- (2×1) Si(100) with H on every dimer atom, one each, etch step (*Si)2(*SiH)SiH + HBr(g) → (*Si)2SiHBr + *SiH2 (HBr breaking the Si-Si dimer bond), lateral cell area of 1.18 nm²: r²SCAN+rVV10 (remark: not checked against measurements) adsorption energy before reaction (negative if bound) -0.14 eV, reaction energy (from the separated reactants to the product) -0.97 eV
- the gas-phase dissociative ionization e⁻ + OsMe3 → OsMe2⁺ + CH3 + 2 e⁻: B2GP-PLYP-D3(BJ)//ωB97X-D3(BJ) (remark: not checked against measurements) thermochemical threshold energy at 0 K 10.13 eV
- gas-phase reaction Ge(hmds)2 + NH3 → Ge(NH2)(hmds) + SiMe3(NHSiMe3), hmds: bis(trimethylsilyl)amido: PBE0-D3(BJ) (remark: not checked against measurements; the barrier from the reactants' complex may be much higher) activation enthalpy at 298 K (one step, from separated reactants) 20.6 kJ/mol, activation entropy at 298 K and 1 bar (one step, from separated reactants) -162 J/(mol K)
- gas-phase reaction ScCl2(OSiMe3) → ScCl2 + OSiMe3: PBE0-D3(BJ) (remark: not checked against measurements) bond dissociation enthalpy at 298 K 542.2 kJ/mol, reaction entropy at 298 K and 1 bar 166 J/(mol K)